DFT (r2SCAN) run on Fe3In2 (R-3m) (remark: doubtful: it includes the strain energy of another functional's geometry) finished: formation energy = 0.14 eV/atom
PET-OMat-S (machine-learned potential) run on Hf2N5VZr2 (R-3m) finished: formation energy = -1.65 eV/atom
DFT-PBE run on AgAlO6Ti2 (P4/mmm) finished: formation energy = -1.97 eV/atom
LAK run on B19 AuTi (remark: doubtful: it includes the strain energy of another functional's geometry) finished: formation energy = -0.36 eV/atom
BLYP run on CrGe2Hg2 (Imm2) finished: formation energy = 0.14 eV/atom
DFT-PBE run on ordered NbAs0.25P0.75 (Cm) (remark: doubtful: it includes the strain energy of another functional's geometry) finished: formation energy = -0.92 eV/atom
DFT (r2SCAN) run on As3Cd4K (R-3m) finished: formation energy = -0.36 eV/atom
WC run on ordered InSe0.5S0.5, 2D slab finished: formation energy = -0.45 eV/atom